{"compound": "amorphous Al2O3 with 7.2 OH per nm²", "system": "reaction Mo(CO)6 → Mo(CO)5* + CO at a full inhibitor layer of methanesulfonic acid (bound by MeSO3H + OH* → CH3SO3* + H2O; 3.6 per nm²), 1.11 nm² cell", "method": "optB88-vdW//r2SCAN+rVV10", "remark": "not checked against measurements; one patch of a glass that a learned potential made; the slab has a lower form", "reaction energy to the adsorbed products, relative to the separated reactants [eV]": 1.40, "net reaction energy with reactants and products at infinite separation [eV]": 1.58}
{"compound": "the gas-phase reaction SiCl3(NHMe) → SiHCl3 + HN=CH2", "method": "ωB97M(2)//PBE0-D3(BJ)", "remark": "not checked against measurements", "single-step enthalpy barrier at 298 K [kJ mol⁻¹]": 339.6}